Q: What does B1WC give for YCuOTe (space group P4/nmm, #129)?
A: The theoretical band gap E_g is 2.23 eV.

Q: What does rVV10 give for Sn3ZnO4 (space group Amm2)?
A: The theoretical band gap E_g is 0.86 eV.